Simulation summary

compound	space group	system	theory	remark	result
trigonal In₆Se₅S	P3m1	-	rev-vdW-DF2	doubtful: the gap is so narrow that the bands may be inverted	electron effective mass 0.06 mₑ
orthorhombic Ti₂MoGe₆	C222	(001) plane strained biaxially by +0.5%	r2SCAN+SOC	-	N(E) within ~0.2 eV of EF 0.311 states/eV per atom; E(ε) − E(0) 0.759 meV atom⁻¹; mean in-plane stress σ∥ (positive = tensile) 1.527 GPa